When Na3PO4·3H2O (R3) is calculated with r2SCAN shifted to the HSE06 gap, the static refractive index n(0) is 1.52, the clamped-ion dielectric permittivity ε(∞) is 2.30, the optical constant n at 589 nm is 1.53, the long-wavelength Δn is 0.018, the birefringence Δn at 589 nm is 0.019 and the Vd is 80.
We ran r2SCAN shifted to the HSE06 gap on SrCuCmS3 (Cmcm) and found that its static refractive index n(0) is 2.48, its clamped-ion dielectric permittivity ε(∞) is 6.13, its optical constant n at 589 nm is 2.64, its long-wavelength Δn is 0.105, its birefringence Δn at 589 nm is 0.129 and its direct optical absorption onset E_onset at 1 μm⁻¹ is 2.89 eV.
We ran r2SCAN+U shifted to the HSE06 gap on CuTi3V2P6O24 (P1) and found that its static refractive index n(0) is 1.90, its clamped-ion dielectric permittivity ε(∞) is 3.62, its optical constant n at 589 nm is 2.07, its long-wavelength Δn is 0.174, its birefringence Δn at 589 nm is 0.403 and its direct optical absorption onset E_onset at 1 μm⁻¹ is 1.65 eV.
When GaK2I3 (Immm) is calculated with r2SCAN+rVV10 shifted to the HSE06 gap, the static refractive index n(0) is 2.00, the clamped-ion dielectric permittivity ε(∞) is 3.98, the optical constant n at 589 nm is 2.10, the long-wavelength Δn is 0.059, the birefringence Δn at 589 nm is 0.109 and the Vd is 12.
When C13H8AuN3S2 (C2) is calculated with r2SCAN+rVV10 shifted to the HSE06 gap, the static refractive index n(0) is 2.00, the clamped-ion dielectric permittivity ε(∞) is 3.98, the optical constant n at 589 nm is 2.09, the long-wavelength Δn is 0.314, the birefringence Δn at 589 nm is 0.364 and the Vd is 13.
When C3H4AgN3 (Pna21) is calculated with r2SCAN+rVV10 shifted to the HSE06 gap, the static refractive index n(0) is 1.80, the clamped-ion dielectric permittivity ε(∞) is 3.23, the optical constant n at 589 nm is 1.83, the long-wavelength Δn is 0.190, the birefringence Δn at 589 nm is 0.203 and the Vd is 39.
We ran r2SCAN+rVV10 shifted to the HSE06 gap on C12H15ClO3S (C2) and found that its static refractive index n(0) is 1.71, its clamped-ion dielectric permittivity ε(∞) is 2.92, its optical constant n at 589 nm is 1.74, its long-wavelength Δn is 0.212, its birefringence Δn at 589 nm is 0.240 and its Vd is 31.
When C4H4ClN3 (P21/c) is calculated with r2SCAN+rVV10 shifted to the HSE06 gap, the static refractive index n(0) is 1.85, the clamped-ion dielectric permittivity ε(∞) is 3.43, the optical constant n at 589 nm is 1.91, the long-wavelength Δn is 0.389, the birefringence Δn at 589 nm is 0.442 and the Vd is 17.
When Ta3MoP6O24 (R3) is calculated with r2SCAN+U shifted to the HSE06 gap, the static refractive index n(0) is 1.79, the clamped-ion dielectric permittivity ε(∞) is 3.22, the optical constant n at 589 nm is 1.86, the long-wavelength Δn is 0.008, the birefringence Δn at 589 nm is 0.009 and the direct optical absorption onset E_onset at 1 μm⁻¹ is 2.56 eV.
When PdPbF4 (I4/mcm) is calculated with r2SCAN shifted to the HSE06 gap, the static refractive index n(0) is 1.78, the clamped-ion dielectric permittivity ε(∞) is 3.19, the optical constant n at 589 nm is 1.82, the long-wavelength Δn is 0.044, the birefringence Δn at 589 nm is 0.050 and the Vd is 28.
When PtMgCuO4 (Imma) is calculated with r2SCAN shifted to the HSE06 gap, the static refractive index n(0) is 2.19, the clamped-ion dielectric permittivity ε(∞) is 4.81, the optical constant n at 589 nm is 2.28, the long-wavelength Δn is 0.108, the birefringence Δn at 589 nm is 0.122 and the Vd is 16.
When AlAgTeSe (Cc) is calculated with r2SCAN+rVV10 shifted to the HSE06 gap, the static refractive index n(0) is 2.60, the clamped-ion dielectric permittivity ε(∞) is 6.75, the optical constant n at 589 nm is 2.85, the long-wavelength Δn is 0.062, the birefringence Δn at 589 nm is 0.073 and the direct optical absorption onset E_onset at 1 μm⁻¹ is 2.38 eV.
When C18H16FNO (P21) is calculated with r2SCAN+rVV10 shifted to the HSE06 gap, the static refractive index n(0) is 1.79, the clamped-ion dielectric permittivity ε(∞) is 3.20, the optical constant n at 589 nm is 1.85, the long-wavelength Δn is 0.240, the birefringence Δn at 589 nm is 0.292 and the Vd is 19.
When GaBa2Se4 (P21/c) is calculated with r2SCAN+rVV10 shifted to the HSE06 gap, the static refractive index n(0) is 2.35, the clamped-ion dielectric permittivity ε(∞) is 5.51, the optical constant n at 589 nm is 2.49, the long-wavelength Δn is 0.067, the birefringence Δn at 589 nm is 0.165 and the direct optical absorption onset E_onset at 1 μm⁻¹ is 1.96 eV.
We ran r2SCAN+U+rVV10 shifted to the HSE06 gap on VPu2Cl8 (C2/m) and found that its static refractive index n(0) is 1.92, its clamped-ion dielectric permittivity ε(∞) is 3.68, its optical constant n at 589 nm is 2.03, its long-wavelength Δn is 0.138, its birefringence Δn at 589 nm is 0.239 and its direct optical absorption onset E_onset at 1 μm⁻¹ is 2.20 eV.
We ran r2SCAN+U shifted to the HSE06 gap on Cu2FeF9 (P-3m1) and found that its static refractive index n(0) is 1.93, its clamped-ion dielectric permittivity ε(∞) is 3.72, its optical constant n at 589 nm is 2.11, its long-wavelength Δn is 0.023, its birefringence Δn at 589 nm is 0.045 and its Vd is 5.7.